Calculated properties

With revPBE, we obtain for Cr-site Pb (Pb(Cr)) in monoclinic LiCrS2 [C2/m, #12] (1 in 8) (remark: doubtful: the moment doesn't fit the electron count, so bands are partly filled on this k-mesh) a theoretical largest gap near EF of 0.214 eV and a theoretical energy separation between the highest filled and lowest empty states of 0.000 eV. Calculations on monoclinic lithium zinc orthogermanate [C2/m, #12] with HSE06@PBE yield a theoretical band-gap energy of 4.49 eV.